Calculations on an O atom (bonded to 1 Ga and 2 Zn at 1.84 to 1.93 Å) in low-density non-crystalline InGaZnO4 (mass density 5.53 g/cm³) (quenched, defect-free, sample ID 5) with LAK on r²SCAN geometries (remark: such values missed their lab check; a learned potential made the glass) yield a C_Q(¹⁷O) of 4.85 MHz.